Computed values

W(110), with half a layer of O in threefold hollows (2×1), after adsorbing 10.6 F per nm², 1.13 nm² cell by r2SCAN+rVV10 (remark: a rebuilt layer, which a real surface needn't reach) → mean Bader charge before the modification (surface W bonded to 1 F of the added atoms) 0.53 e, mean Bader charge after the modification (surface W bonded to 1 F of the added atoms) 0.87 e, mean length of the intact back bonds to O, W before the modification (surface W bonded to 1 F of the added atoms) 2.591 Å, mean length of the intact back bonds to O, W after the modification (surface W bonded to 1 F of the added atoms) 2.590 Å
initially bare InP(110), after adsorbing 8.2 HCl per nm², 1.47 nm² cell by r2SCAN+rVV10 (remark: a rebuilt layer, which a real surface needn't reach) → mean Bader charge before the modification (lifted surface In bonded to 3 Cl of the added atoms) 0.87 e, mean Bader charge after the modification (lifted surface In bonded to 3 Cl of the added atoms) 1.38 e, mean length of the intact back bonds to P before the modification (lifted surface In bonded to 3 Cl of the added atoms) 2.509 Å, mean length of the intact back bonds to P after the modification (lifted surface In bonded to 3 Cl of the added atoms) 2.466 Å
bare Ir(100) following iodine adsorption, 13.6 × 10¹⁴ cm⁻² I added, in-plane supercell area: 1.18 nm2 by r2SCAN+rVV10 (remark: a rebuilt layer, which a real surface needn't reach) → mean Bader charge before the modification (lifted surface Ir bonded to 5 I of the added atoms) -0.06 e, mean Bader charge after the modification (lifted surface Ir bonded to 5 I of the added atoms) 0.11 e
GaN(10-10), with one OH on each top Ga and one H on each top N, after adsorbing 1.0 HCl per nm², 0.99 nm² cell by r2SCAN+rVV10 (remark: a rebuilt layer, which a real surface needn't reach) → mean Bader charge before the modification (surface Ga bonded to 1 Cl of the added atoms) 1.75 e, mean Bader charge after the modification (surface Ga bonded to 1 Cl of the added atoms) 1.73 e, mean length of the intact back bonds to N before the modification (surface Ga bonded to 1 Cl of the added atoms) 1.943 Å, mean length of the intact back bonds to N after the modification (surface Ga bonded to 1 Cl of the added atoms) 1.921 Å
a rearranged form of bare C54-TiSi2(001), after adsorbing 30.6 F per nm², 1.57 nm² cell by r2SCAN+rVV10 (remark: a rebuilt layer, which a real surface needn't reach) → mean Bader charge before the modification (surface Si bonded to 1 F of the added atoms) -0.60 e, mean Bader charge after the modification (surface Si bonded to 1 F of the added atoms) 0.55 e, mean length of the intact back bonds to Si, Ti before the modification (surface Si bonded to 1 F of the added atoms) 2.576 Å, mean length of the intact back bonds to Si, Ti after the modification (surface Si bonded to 1 F of the added atoms) 2.652 Å
bare m-ZrO2(001) + 11.2 HBr(ads)/nm² in a rearranged geometry, in-plane supercell area: 1.07 nm2 by r2SCAN+rVV10 (remark: a rebuilt layer, which a real surface needn't reach) → mean Bader charge before the modification (surface O bonded to 1 H of the added atoms) -1.27 e, mean Bader charge after the modification (surface O bonded to 1 H of the added atoms) -1.31 e, mean length of the intact back bonds to Zr before the modification (surface O bonded to 1 H of the added atoms) 2.021 Å, mean length of the intact back bonds to Zr after the modification (surface O bonded to 1 H of the added atoms) 2.135 Å
β-Si3N4(10-10) bearing 4.5 NH2 and 4.5 NH per nm², following the adsorption of 6.0 HCl per nm², in-plane supercell area: 1.32 nm2 by r2SCAN+rVV10 → mean Bader charge before the modification (lifted surface N bonded to 2 H of the added atoms) -1.57 e, mean Bader charge after the modification (lifted surface N bonded to 2 H of the added atoms) -1.14 e
diamond(100)-(2×1), with one H on each dimer atom, after replacing 7.9 H per nm² by F, in-plane supercell area: 1.01 nm2 by r2SCAN+rVV10 → mean Bader charge before the modification (surface C bonded to 1 F of the added atoms) 0.01 e, mean Bader charge after the modification (surface C bonded to 1 F of the added atoms) 0.57 e, mean length of the intact back bonds to C before the modification (surface C bonded to 1 F of the added atoms) 1.566 Å, mean length of the intact back bonds to C after the modification (surface C bonded to 1 F of the added atoms) 1.560 Å
bare Rh(111) following iodine adsorption, 4.0 × 10¹⁴ cm⁻² I added, in-plane supercell area: 0.75 nm2 by r2SCAN+rVV10 (remark: r2SCAN+rVV10's magnetism here may be an artefact) → mean Bader charge before the modification (surface Rh bonded to 1 I of the added atoms) -0.05 e, mean Bader charge after the modification (surface Rh bonded to 1 I of the added atoms) 0.00 e, mean length of the intact back bonds to Rh before the modification (surface Rh bonded to 1 I of the added atoms) 2.668 Å, mean length of the intact back bonds to Rh after the modification (surface Rh bonded to 1 I of the added atoms) 2.673 Å
initially unpassivated In0.5Ga0.5As(110) with chlorine adsorbed to an areal density of 2.7 atoms/nm², in-plane supercell area: 1.46 nm2 by r2SCAN+rVV10 (remark: a rebuilt layer, which a real surface needn't reach; the alloy is an ordered stand-in) → mean Bader charge before the modification (surface Ga bonded to 1 Cl of the added atoms) 0.67 e, mean Bader charge after the modification (surface Ga bonded to 1 Cl of the added atoms) 0.85 e, mean length of the intact back bonds to As before the modification (surface Ga bonded to 1 Cl of the added atoms) 2.428 Å, mean length of the intact back bonds to As after the modification (surface Ga bonded to 1 Cl of the added atoms) 2.453 Å
restructured, hydroxylated tetragonal-phase SrTiO3(001) slab, SrO-terminated, with OH bridging pairs of Sr and lattice OH, 5.0 OH per square nanometre swapped for Br, in-plane supercell area: 1.21 nm2 by r2SCAN+rVV10 (remark: a rebuilt layer, which a real surface needn't reach) → mean Bader charge before the modification (surface Ti bonded to 1 Br of the added atoms) 2.33 e, mean Bader charge after the modification (surface Ti bonded to 1 Br of the added atoms) 2.27 e, mean length of the intact back bonds to O before the modification (surface Ti bonded to 1 Br of the added atoms) 1.930 Å, mean length of the intact back bonds to O after the modification (surface Ti bonded to 1 Br of the added atoms) 1.914 Å
bare Mo(211) following bromine adsorption, 4.1 × 10¹⁴ cm⁻² Br added, in-plane supercell area: 0.97 nm2 by r2SCAN+rVV10 (remark: r2SCAN+rVV10's magnetism here may be an artefact) → mean Bader charge before the modification (surface Mo bonded to 1 Br of the added atoms) -0.16 e, mean Bader charge after the modification (surface Mo bonded to 1 Br of the added atoms) 0.11 e, mean length of the intact back bonds to Mo before the modification (surface Mo bonded to 1 Br of the added atoms) 2.644 Å, mean length of the intact back bonds to Mo after the modification (surface Mo bonded to 1 Br of the added atoms) 2.674 Å
initially unpassivated ZrN(100) with fluorine adsorbed to an areal density of 19.1 atoms/nm², in-plane supercell area: 0.84 nm2 by r2SCAN+rVV10 (remark: a rebuilt layer, which a real surface needn't reach; the slab may be too thin) → mean Bader charge before the modification (lifted surface Zr bonded to 6 F of the added atoms) 1.99 e, mean Bader charge after the modification (lifted surface Zr bonded to 6 F of the added atoms) 2.79 e, mean length of the intact back bonds to N before the modification (lifted surface Zr bonded to 6 F of the added atoms) 2.295 Å, mean length of the intact back bonds to N after the modification (lifted surface Zr bonded to 6 F of the added atoms) 2.279 Å
Ge(111), with one H on each top Ge atom, after adsorbing 1.6 HCl per nm², 1.25 nm² cell by r2SCAN+rVV10 (remark: a rebuilt layer, which a real surface needn't reach) → mean Bader charge before the modification (surface Ge bonded to 1 Cl of the added atoms) 0.00 e, mean Bader charge after the modification (surface Ge bonded to 1 Cl of the added atoms) 0.43 e, mean length of the intact back bonds to Ge before the modification (surface Ge bonded to 1 Cl of the added atoms) 2.438 Å, mean length of the intact back bonds to Ge after the modification (surface Ge bonded to 1 Cl of the added atoms) 2.477 Å
anatase TiO2(001), initially without adsorbates, modified by swapping 7.0 O per square nanometre for 2 Br apiece, in-plane supercell area: 1.28 nm2 by r2SCAN+rVV10 (remark: a rebuilt layer, which a real surface needn't reach; the starting surface has a lower form) → mean Bader charge before the modification (lifted surface Ti bonded to 6 Br of the added atoms) 2.29 e, mean Bader charge after the modification (lifted surface Ti bonded to 6 Br of the added atoms) 1.91 e
AlN(10-10) with NH2 singly capping each uppermost Al and H singly capping each uppermost N, 4.3 NH2 per nm² of which are substituted by Br, in-plane supercell area: 0.93 nm2 by r2SCAN+rVV10 → mean Bader charge before the modification (surface Al bonded to 1 Br of the added atoms) 2.51 e, mean Bader charge after the modification (surface Al bonded to 1 Br of the added atoms) 2.48 e, mean length of the intact back bonds to N before the modification (surface Al bonded to 1 Br of the added atoms) 1.898 Å, mean length of the intact back bonds to N after the modification (surface Al bonded to 1 Br of the added atoms) 1.872 Å
bare Nb(110) following oxygen adsorption, 26.1 × 10¹⁴ cm⁻² O added, in-plane supercell area: 0.92 nm2 by r2SCAN+rVV10 (remark: a rebuilt layer, which a real surface needn't reach) → mean Bader charge before the modification (surface Nb bonded to 3 O of the added atoms) 0.10 e, mean Bader charge after the modification (surface Nb bonded to 3 O of the added atoms) 0.70 e, mean length of the intact back bonds to Nb before the modification (surface Nb bonded to 3 O of the added atoms) 2.838 Å, mean length of the intact back bonds to Nb after the modification (surface Nb bonded to 3 O of the added atoms) 2.990 Å
bare 2×2-reconstructed Si(111) containing adatoms and rest atoms, following chlorine adsorption to 2.6 × 10¹⁴ cm⁻², in-plane supercell area: 1.53 nm2 by r2SCAN+rVV10 (remark: a rebuilt layer, which a real surface needn't reach) → mean Bader charge before the modification (surface Si bonded to 1 Cl of the added atoms) 0.05 e, mean Bader charge after the modification (surface Si bonded to 1 Cl of the added atoms) 0.70 e, mean length of the intact back bonds to Si before the modification (surface Si bonded to 1 Cl of the added atoms) 2.392 Å, mean length of the intact back bonds to Si after the modification (surface Si bonded to 1 Cl of the added atoms) 2.378 Å
initially clean GaAs(110) with 2.2 adsorbed HBr molecules per nm², in-plane supercell area: 1.35 nm2 by r2SCAN+rVV10 → mean Bader charge before the modification (surface Ga bonded to 1 Br of the added atoms) 0.68 e, mean Bader charge after the modification (surface Ga bonded to 1 Br of the added atoms) 0.94 e, mean length of the intact back bonds to As before the modification (surface Ga bonded to 1 Br of the added atoms) 2.416 Å, mean length of the intact back bonds to As after the modification (surface Ga bonded to 1 Br of the added atoms) 2.455 Å
α-quartz SiO2(10-10) with 7.6 vicinal silanols per nm², after adsorbing 6.1 HCl per nm², 1.31 nm² cell by r2SCAN+rVV10 → mean Bader charge before the modification (surface O bonded to 1 H of the added atoms) -1.46 e, mean Bader charge after the modification (surface O bonded to 1 H of the added atoms) -1.45 e
initially bare bixbyite In2O3(111), after adsorbing 5.1 HBr per nm², 1.78 nm² cell by r2SCAN+rVV10 (remark: a rebuilt layer, which a real surface needn't reach) → mean Bader charge before the modification (lifted surface In bonded to 2 Br of the added atoms) 1.91 e, mean Bader charge after the modification (lifted surface In bonded to 2 Br of the added atoms) 1.76 e, mean length of the intact back bonds to O before the modification (lifted surface In bonded to 2 Br of the added atoms) 2.146 Å, mean length of the intact back bonds to O after the modification (lifted surface In bonded to 2 Br of the added atoms) 2.162 Å
Si0.5Ge0.5(100)-(2×1) with one H per dimer atom, at an adsorbed HCl amount of 2.4 nm⁻², in-plane supercell area: 1.23 nm2 by r2SCAN+rVV10 (remark: a rebuilt layer, which a real surface needn't reach; one random arrangement of the alloy) → mean Bader charge before the modification (lifted surface Si bonded to 3 Cl of the added atoms) 0.76 e, mean Bader charge after the modification (lifted surface Si bonded to 3 Cl of the added atoms) 2.22 e